La2Pt3NiSi4 (space group C222), As substituting for Si (site 2 of 3), 1 in 12 by r²SCAN+SOC (remark: doubtful: it includes the strain energy of another functional's geometry) → ΔE_sub 0.54 eV
isoferroplatinum (FePt₃), arsenic-for-platinum substitution, sublattice concentration 1/24 by DFT-r2SCAN (remark: not the ground state) → ΔE_sub 0.79 eV
CoSi4 (space group P3121), Fe substituting for Co, 1 in 6 by SevenNet-0 (machine-learned potential) → ΔE_sub -0.40 eV
KAcCl₄ (space group P4/mmm), barium-for-potassium substitution, sublattice concentration 1/4 by BEEF-vdW (remark: doubtful: it includes the strain energy of another functional's geometry) → ΔE_sub 0.55 eV
Rh₄CuAl₃ (space group Pmmm), nickel-for-copper substitution, sublattice concentration 1/4 by r²SCAN+rVV10 → ΔE_sub 0.26 eV
Lu₂Si₂O₇ (space group P2₁/m), phosphorus-for-oxygen substitution (site 5 of 5), sublattice concentration 1/28 by DFT-r2SCAN → ΔE_sub 7.82 eV
PdIn (space group C2/m), lead-for-indium substitution (next to 5 In and 6 Pd), sublattice concentration 1/15 by DFT-HSE06 → ΔE_sub 0.60 eV
MgMoN₂ (space group P6₃/mmc), gold-for-magnesium substitution, sublattice concentration 1/8 by mBEEF (remark: doubtful: it includes the strain energy of another functional's geometry) → ΔE_sub 7.43 eV
WAs₂ (space group C2/m), bromine-for-arsenic substitution (6-fold site), sublattice concentration 1/24 by r²SCAN-L (remark: doubtful: it includes the strain energy of another functional's geometry) → ΔE_sub 1.85 eV
Hf₃Ge₂ (space group P4/mbm), bismuth-for-hafnium substitution (4-fold site), sublattice concentration 1/18 by DFT-r2SCAN → ΔE_sub 3.12 eV
YAgS₂ (space group P2₁2₁2₁), iodine-for-sulfur substitution (site 2 of 2), sublattice concentration 1/16 by DFT-r2SCAN → ΔE_sub 1.89 eV
KInBr₃ (space group P3̄), thallium-for-indium substitution (site 2 of 2), sublattice concentration 1/8 by OFR2 (remark: doubtful: it includes the strain energy of another functional's geometry) → ΔE_sub 0.83 eV
Hf₅Si₃ (space group P6₃/mcm), iron-for-silicon substitution, sublattice concentration 1/12 by DFT-PBEsol → ΔE_sub 2.32 eV
LiLa₂FeO₆ (space group R3̄), calcium-for-lanthanum substitution, sublattice concentration 1/8 by DFT-r2SCAN (remark: not the ground state) → ΔE_sub 4.04 eV
Si3Ge2Sn (space group Cm), Mg substituting for Sn (next to 4 Ge), 1 in 6 by PET-OMAD-S (machine-learned potential) → ΔE_sub 0.67 eV
Mg3Cd3Se5Te (space group P3m1), I substituting for Se (site 5 of 5), 1 in 20 by MS0 (remark: doubtful: it includes the strain energy of another functional's geometry) → ΔE_sub 2.00 eV
HfZrS₂Se₂, arsenic-for-sulfur substitution (next to 2 Hf and 1 Zr) in a sheet, sublattice concentration 1/12 by DFT-HSE06 (remark: doubtful: it includes the strain energy of another functional's geometry) → ΔE_sub 2.99 eV
Hf₅IrGa₂ (space group Fmmm), zirconium-for-hafnium substitution (6-fold site), sublattice concentration 1/20 by PET-OMat-S (machine-learned potential) → ΔE_sub -0.08 eV
Rh8Pt3 (space group C2/m), Fe substituting for Rh (site 1 of 4), 1 in 24 by DFT-PBEsol → ΔE_sub -0.33 eV
La₆Sb₂AsTe₃ (space group P1̄), yttrium-for-lanthanum substitution (next to 2 As, 1 Sb and 3 Te), sublattice concentration 1/18 by PET-MAD-S 1.6 (machine-learned potential) → ΔE_sub 0.57 eV
MgMnP (space group P4/nmm), Ag substituting for Mg, 1 in 8 by DFT-r2SCAN → ΔE_sub 1.14 eV
HfSeTe (space group P3m1), As substituting for Se (site 1 of 4), 1 in 16 by HSE06+D3(BJ) → ΔE_sub 2.02 eV
HfNb₂Mo (space group P4/mmm), lead-for-niobium substitution, sublattice concentration 1/16 by DFT-PBEsol → ΔE_sub 0.65 eV
HfRh₆Ge₃P (space group P6̄m2), tin-for-germanium substitution, sublattice concentration 1/9 by DFT-r2SCAN → ΔE_sub 0.80 eV